Calculated properties

HSE06 ΔSCF on r²SCAN+rVV10 geometries predicts that a surface Al atom (bonded to 5 O; 1.4 Å below the adsorbate-free surface's top heavy atom) beside intact adsorbed BCl3 on α-Al₂O₃ (0001) (hydroxylated, bridging OH: 15.3 nm⁻²) (adsorption density 0.73 nm⁻²) (remark: its lab check passed, but had no case like this; a bond of the surface opens) has a core-level Al 2p3/2 binding-energy shift (relative to the substrate's own line) of 0.50 eV. r²SCAN ΔSCF on r²SCAN+rVV10 geometries gives a surface Al atom (bonded to 3 N and 2 F; 1.7 Å below the surface's top heavy atom; one of 3 alike) of AlN(0001), with three F for every four top Al atoms (remark: its lab check passed, but had no case like this; the slab has an unscreened polarization field; the slab's own field lowers the top's lines by roughly 0.55 eV against the substrate's) a core-level Al 2p3/2 binding-energy shift (relative to the substrate's own line) of 1.29 eV and an initial-state part of the Al 2p3/2 shift (relative to the substrate's own line) of 1.01 eV. r²SCAN ΔSCF on r²SCAN+rVV10 geometries gives a surface Al atom (bonded to 6 Ru and 2 Al, and to F of the adsorbate; 0.1 Å above the adsorbate-free surface's top heavy atom; one of 2 alike) beside intact adsorbed WF6 on bare (110) face of RuAl (adsorption density 1.00 nm⁻²) (remark: its lab check passed, but had no case like this; partly dissociated, with a bond stretched by over 18%; at best metastable, as a reacted form is lower) a core-level Al 2p3/2 binding-energy shift (relative to the substrate's own line) of 0.80 eV, an initial-state part of the Al 2p3/2 shift (relative to the substrate's own line) of 0.85 eV and a final-state (screening) part of the Al 2p3/2 shift (relative to the substrate's own line) of -0.05 eV. r²SCAN ΔSCF on r²SCAN+rVV10 geometries gives an Al atom (bonded to 3 C, and to 2 Ni and Al of the surface) of intact adsorbed AlEt3 on bare (110) face of NiAl (adsorption density 1.08 nm⁻²) (remark: its lab check passed, but had no case like this) a core-level Al 2p3/2 binding-energy shift (relative to the substrate's own line) of -0.14 eV, an initial-state part of the Al 2p3/2 shift (relative to the substrate's own line) of -0.66 eV and a final-state (screening) part of the Al 2p3/2 shift (relative to the substrate's own line) of 0.52 eV.